Calculated properties

* Zr<sub>6</sub>C<sub>3</sub>O<sub>2</sub> (space group C2/m): r2SCAN meta-GGA formation energy -1.69 eV atom⁻¹
* KNaS (space group Pnma): r2SCAN+rVV10 formation energy -1.31 eV atom⁻¹
* MnMoN<sub>2</sub> (space group P6<sub>3</sub>/mmc): r2SCAN meta-GGA formation energy -0.65 eV atom⁻¹
* Na<sub>7</sub>BiO<sub>6</sub> (space group R3): r2SCANh formation energy -1.41 eV atom⁻¹
* RuNbO<sub>4</sub> (space group C2/m): r2SCAN meta-GGA formation energy -2.06 eV atom⁻¹
* FeAg (space group P4/mmm): r2SCAN meta-GGA formation energy 0.39 eV atom⁻¹
* Ba<sub>7</sub>In<sub>3</sub>O<sub>2</sub> (space group Cmmm): r2SCAN meta-GGA formation energy -1.26 eV atom⁻¹
* X2-Sc<sub>2</sub>SiO<sub>5</sub>: r2SCAN+rVV10 formation energy -3.61 eV atom⁻¹
* Cu2InGaS4 (space group I-42m): r2SCAN meta-GGA formation energy -0.68 eV atom⁻¹
* In<sub>4</sub>As<sub>3</sub>S (space group I-42m): r2SCAN+rVV10 formation energy -0.34 eV atom⁻¹
* ScMnGe (space group P-62m): r2SCAN+rVV10 formation energy -0.70 eV atom⁻¹
* InI<sub>2</sub> (space group Pnna): r2SCANh formation energy -0.66 eV atom⁻¹
* La<sub>2</sub>GeSi<sub>2</sub> (space group Cmcm): r2SCAN+rVV10 formation energy -0.82 eV atom⁻¹
* CdIn<sub>10</sub>S<sub>16</sub> (space group P-4m2), no spin: r2SCAN meta-GGA formation energy -0.77 eV atom⁻¹
* Nb<sub>3</sub>Ru<sub>5</sub>B<sub>2</sub> (space group P4/mbm): r2SCAN meta-GGA formation energy -0.52 eV atom⁻¹
* Fe<sub>6</sub>SiB<sub>2</sub> (space group Immm): r2SCAN meta-GGA formation energy -0.18 eV atom⁻¹
* K<sub>3</sub>SbO<sub>4</sub> (space group P2/c): r2SCAN+rVV10 formation energy -1.76 eV atom⁻¹
* In<sub>2</sub>GeTe (space group I-42d): HSE06 hybrid DFT formation energy -0.22 eV atom⁻¹
* Hf<sub>4</sub>NbC<sub>4</sub> (space group I4/m): r2SCAN meta-GGA formation energy -0.91 eV atom⁻¹
* Gd2Zr2O7 (space group Fd-3m): HSE06 hybrid DFT formation energy -3.60 eV atom⁻¹
* Y10In3Bi3 (space group P-62m): DFT (PBEsol) formation energy -0.67 eV atom⁻¹
* TlScMo<sub>2</sub>O<sub>8</sub> (space group P-3m1): r2SCAN meta-GGA formation energy -2.39 eV atom⁻¹
* In<sub>3</sub>Te<sub>2</sub> (space group R-3m): r2SCAN+rVV10 formation energy -0.34 eV atom⁻¹
* ordered In<sub>0.875</sub>Al<sub>0.125</sub>As (space group F-43m): r2SCAN+rVV10 formation energy -0.38 eV atom⁻¹